Na4SeS (#123)
functional: r2SCAN
mixing enthalpy with respect to Fm-3m Na2Se and Fm-3m Na2S: 4.032 meV per atom